First-principles data

formula, space group, observed, functional, result
rhombohedral NaAg2PuBr6, R-3, -, HSE06, "calculated smallest direct band-gap energy Eg,dir 3.28 eV"
t-HfO2, -, "HfO2 (monoclinic, P21/c): band gap = 6.0 eV (approximate); HfO2 (phase not stated): smallest direct gap = 5.9 eV", GW (G₀W₀@r²SCAN), "calculated smallest direct band-gap energy Eg,dir 6.88 eV; spectral weight of the quasiparticle peak at the VBM 0.78; quasiparticle renormalization factor Z at the CBM 0.83; calculated Eg (with SOC) 6.80 eV; calculated SOC-corrected minimum direct gap 6.88 eV"
monoclinic C6H8AgBrN2, P21/c, -, r²SCAN+rVV10, "calculated smallest direct band-gap energy Eg,dir 2.70 eV"
tetragonal AmIF, P4/nmm, -, HSE06, "calculated smallest direct band-gap energy Eg,dir 2.73 eV"